Computed values

formula & system & functional & defect formation enthalpy ΔHf [eV] \\
\hline
α-cristobalite silica & neutral Si vacancy, Si-rich limit, 24-atom supercell & SevenNet-l3i5 (machine-learned potential) & 15.8 \\